Calculations on tetragonal Fe2B [I4/mcm] with DFT-r2SCAN yield a formation enthalpy of -0.24 eV atom⁻¹. As measured, it has a formation enthalpy of -71.2 kJ/mol (tetragonal).

Calculations on Si3C4 [Pbam] with r²SCAN+rVV10 yield a formation enthalpy of -0.18 eV atom⁻¹.

Calculations on SrCa2 [Fd-3m] with DFT-r2SCAN yield a formation enthalpy of 0.04 eV atom⁻¹.

Calculations on BaPd3Ti4O12 [I23] with DFT-r2SCAN yield a formation enthalpy of -2.39 eV atom⁻¹.

Calculations on InAl4BiSb4 [P3m1] with r²SCANh yield a formation enthalpy of -0.24 eV atom⁻¹.

With DFT-r2SCAN, we obtain for SmAcBe2O5 [C2] a formation enthalpy of -3.33 eV atom⁻¹.

With DFT-r2SCAN, we obtain for TiMo2C2 [Cmcm] a formation enthalpy of -0.34 eV atom⁻¹.

With r²SCAN+rVV10, we obtain for PrNdTe2 [R3m] a formation enthalpy of -1.69 eV atom⁻¹.

Calculations on Rb6MnInO6 [P2_1] with r²SCAN+U yield a formation enthalpy of -1.61 eV atom⁻¹.

With r²SCAN+rVV10, we obtain for GaAs5 [Pna21] a formation enthalpy of -0.05 eV atom⁻¹.

With DFT-HSE06, we obtain for CaTaSbO6 [P2/c] a formation enthalpy of -2.49 eV atom⁻¹.

With r²SCAN+D4, we obtain for Ga2Ge2SeS [R3m] a formation enthalpy of -0.45 eV atom⁻¹.

Calculations on ScTiNbB6 [P6mm] with DFT-r2SCAN yield a formation enthalpy of -0.99 eV atom⁻¹.

With DFT-r2SCAN, we obtain for TiGe2 [P6_222] a formation enthalpy of -0.38 eV atom⁻¹.

Calculations on wurtzite InN [P6_3mc] with DFT-HSE06 yield a formation enthalpy of 0.07 eV atom⁻¹. Measurements on it find a formation enthalpy of -4.2 kcal/mol (298 K).

With r²SCAN+rVV10, we obtain for Lu3Se2S2 [C2/m] a formation enthalpy of -2.18 eV atom⁻¹.

With DFT-r2SCAN, we obtain for Re8B [P-3m1] (no spin) a formation enthalpy of 0.03 eV atom⁻¹.

With DFT-PBEsol, we obtain for Ni4Be4P [R3m] a formation enthalpy of -0.47 eV atom⁻¹.

Calculations on Be3P2 [Ibam] with r²SCANh yield a formation enthalpy of -0.32 eV atom⁻¹.

With r²SCAN+rVV10, we obtain for TlBiS4 [Ibca] a formation enthalpy of -0.30 eV atom⁻¹.

Calculations on Cs2Li2HfO4 [P4_2/mcm] with DFT-HSE06 yield a formation enthalpy of -2.10 eV atom⁻¹.

With DFT-HSE06, we obtain for α-Si3N4 [P31c] a formation enthalpy of -1.19 eV atom⁻¹. Experimentally, Si3N4 (P31c) has a formation enthalpy of -850.9 kJ/mol (α).

With DFT-r2SCAN, we obtain for Be2GeSiN4 [Pmn2_1] a formation enthalpy of -1.08 eV atom⁻¹.

Calculations on Ba8Zr7TiO24 [Pm-3m] with DFT-r2SCAN yield a formation enthalpy of -3.57 eV atom⁻¹.

With r²SCAN+rVV10, we obtain for HfSnGeS4 [Pnma] a formation enthalpy of -0.99 eV atom⁻¹.

With r²SCAN+rVV10, we obtain for Sb2AsSe [Cm] a formation enthalpy of -0.01 eV atom⁻¹.

Calculations on Ta3Ru2 [P4/nmm] with DFT-r2SCAN yield a formation enthalpy of -0.35 eV atom⁻¹.

With DFT-r2SCAN, we obtain for chalcopyrite MgSiN2 a formation enthalpy of -1.34 eV atom⁻¹.

With DFT-r2SCAN, we obtain for ScTaIr2Sb2 [I-42d] a formation enthalpy of -0.91 eV atom⁻¹.

Calculations on Pt2GaAsS2 [P2_1] with DFT-HSE06 yield a formation enthalpy of -0.64 eV atom⁻¹.

With DFT-r2SCAN, we obtain for SiO2 [Fdd2] a formation enthalpy of -2.97 eV atom⁻¹. Experimentally, SiO2 (alpha, P3121) has a formation enthalpy of -910.94 kJ/mol, or -3.1471 eV/atom (298 K).

With r²SCAN+rVV10, we obtain for MoO2Cl2 [Fmm2] a formation enthalpy of -1.66 eV atom⁻¹. Measurements on MoO2Cl2 (phase not stated) find a formation enthalpy of -171.4 kcal/mol (298 K).